First-principles data

With r2SCAN+rVV10, we obtain for the etch step Cl2(g) → Cl (on 1 O) + Cl (on 3 Y) (Cl2 breaking its Cl-Cl bond) on bare bixbyite Y2O3(111) (1.94 nm² cell) (remark: not checked against measurements) a reaction energy of the same dissociation, from separated reactants to the lowest product found (bonding may differ from the equation) of -2.71 eV.